Computed values

1. K₂P₃ in Fddd, #70, neutral K vacancy (VK) (10-fold site), 40-atom simulation cell: HSE06 calculated widest gap near the Fermi level 1.317 eV, net spin moment of the cell 1 μB, largest spin moment on one atom 0.080 μB